La2SeSPo [Cm]; Hartree-Fock (remark: doubtful: it includes the strain energy of another functional's geometry); formation energy referenced to the P-3m1 phases of La2S2Po and La2Se2Po: 13.70 meV per atom